Calculations on the (10-13) surface of scandium magnesium niobium phosphide (Sc3MgNbP5) in P63mc with DFT (r2SCAN) yield a γ_surf of 1.35 J m⁻².

With r²SCAN+rVV10, Reuss's bound at 300 K, we obtain for cubic tripotassium bismuthide a vdW-corrected r2SCAN Reuss bound on the bulk modulus at room temperature of 12.1 GPa.